DFT results

When FeMnF₄ (space group P2₁/c, No. 14) is calculated with r²SCAN+U, the conduction-band effective mass along the [101] axis is 0.50 m_e, the conduction-band effective mass along the [101̄] axis is 0.55 m_e and the electron effective mass m_e* along the b direction is 0.55 m_e.

We ran r²SCAN+U on Ni13Al4Sb2Si2O28 (space group C2/m) and found that its mean Ni Bader volume is 9.6 Å3, its mean Al Bader volume is 3.4 Å3, its mean Sb Bader volume is 9.2 Å3, its mean Si Bader volume is 2.8 Å3 and its mean O Bader volume is 12.6 Å3.

When Sn₃Gd₈O₈ (space group C2/m, No. 12) is calculated with r²SCAN, the elastic constant C46 is 2.7 GPa.

We ran r²SCAN on V₂EuRb₃O₈ (space group P3̄m1, No. 164) and found that its E_f is -2.66 eV atom⁻¹.

We ran r²SCAN on Pd₅SrTe₂ (space group Immm, No. 71) and found that its lightness in the CIE L*a*b* color space is 71, its CIELAB a* is -2, its CIELAB yellow-blue coordinate b* is 6 and its colour coordinate C* (CIELAB) is 6.

We ran r²SCAN on BiHfSnO6 (space group P42nm) and found that its reflectivity at 450 nm is 14 %, its reflectivity at 550 nm is 19 %, its reflectivity at 633 nm is 19 % and its reflectivity at 650 nm is 18 %.

When Fe₂MnTaC (space group P4/mmm, No. 123) is calculated with r²SCAN, the lightness in the CIE L*a*b* color space is 78, the CIELAB a* is 1, the CIELAB yellow-blue coordinate b* is 0.00 and the colour coordinate C* (CIELAB) is 1.

We ran r²SCAN on Al₃Ir₂NiTi₂Hf (space group Amm2, No. 38) and found that its Im ε_inter at ħω = 0.5 eV is 10, its Im ε_inter at ħω = 0.75 eV is 20, its Im ε_inter at ħω = 1 eV is 38, its Im ε_inter at ħω = 1.25 eV is 50, its Im ε_inter at ħω = 1.5 eV is 40 and its Im ε_inter at ħω = 2 eV is 25.

We ran r²SCAN+rVV10 on Y₃SbAs₂ (space group Immm, No. 71) and found that its E_f is -1.66 eV atom⁻¹.

We ran r²SCAN+U+rVV10 on CoSeO₃·H₂O (space group P2₁/c, No. 14) and found that its Pugh ratio (K/G) is 1.49, its longitudinal sound velocity is 4.13 km s⁻¹, its transverse speed of sound is 2.46 km s⁻¹, its mean sound speed is 2.72 km s⁻¹, its characteristic Debye temperature Θ is 367 K and its κ_min is 1.0 W m-1 K-1.

We ran r²SCAN on Mg2NiSi2 (space group C2/m) and found that its Fermi-level DOS projected onto Ni 3d orbitals (per eV per Ni atom) is 0.37 and its Fermi-level DOS projected onto Si 3p orbitals (per eV per Si atom) is 0.38.

We ran r²SCAN+U+rVV10 on Mn3PtO8 (space group R-3m) and found that its mean-field transition temperature T_MF is 75 K and its Curie–Weiss temperature is 75 K.